Computed values

## Al₃Rh₄Sc [Pmmm], in the unit cell of ScRh₄Ga₃
WC results
density of states within about 0.2 eV of the Fermi level: 0.289 states/eV per atom